Calculated properties

Calculations on the gas-phase reaction GeMe3(OH) → GeMe3 + OH with CCSD(T)//PBE0-D3(BJ) (remark: not checked against measurements) yield a bond dissociation enthalpy at 298 K of 448.9 kJ/mol.
With CCSD(T)//PBE0-D3(BJ), we obtain for the gas-phase reaction FeCpEt(CO)2 → FeCp(CO)2 + Et (remark: a large T1 diagnostic) a bond dissociation enthalpy at 298 K of 201.6 kJ/mol.